Calculated properties

| compound | symmetry | system | theory | remark | result |
|---|---|---|---|---|---|
| W | Pm-3n, #223 | bound vacancy–hydrogen pair, lowest in energy of the symmetry-distinct W sites, H–W coordination number 4 | r²SCAN | - | binding energy of interstitial hydrogen to the vacancy excluding ZPE (positive for attraction) 0.92 eV; E_bind(H_i–vacancy) incl. ZPE (attraction positive) 1.01 eV |
| Mn5Si3-type Y5Si3 | - | r2SCAN-optimized geometry | PBEsol + Boltzmann transport with a constant mean free path | the same calculation in r2SCAN missed its lab check | apparent carrier concentration from the magnitude of the mean Hall coefficient at 295 K 0.411 ×10²² cm⁻³; μH(295 K) per nm of mean free path 3.89 cm²/Vs |
| a-Si3N4 with 4.3 NH2/nm² and 4.3 NH/nm² | - | reaction MeSO3H → CH3SO3* + H* (MeSO3H = methanesulfonic acid), in-plane cell area 1.16 nm², pressure of the gas 10 Pa | transition-state theory on optB88-vdW//r2SCAN+rVV10 | r2SCAN+rVV10 missed its lab check on sticking probabilities; its edge-sharing tetrahedra may be unusually reactive; no saddle was found; one patch of a glass that a learned potential made; the slab has a lower form | log10 of the forward rate per site in s⁻¹ at 250 °C, ignoring the reverse reaction 4.4 |
| the gas-phase dissociative ionization e⁻ + SnH2Br2 → SnH2Br⁺ + Br + 2 e⁻ | - | - | PBE0-D3(BJ)//ωB97X-D3(BJ) | not checked against measurements | thermodynamic threshold (T = 0 K) 11.03 eV |